Within r2SCAN, diffusion of interstitial nitrogen in TiB2 (P6/mmm) (at the highest saddle for diffusion in three dimensions, N next to 2 B) is found to have a minimum N-B distance of 1.38 Å, a N offset from the nearest ideal B position of 0.97 Å and a jump length λ of the nitrogen atom of 1.08 Å.